With HISS, we obtain for ordered In₀.₂Ga₀.₂Al₀.₆Sb (R3m, no. 160) a calculated bandgap energy of 1.0 eV.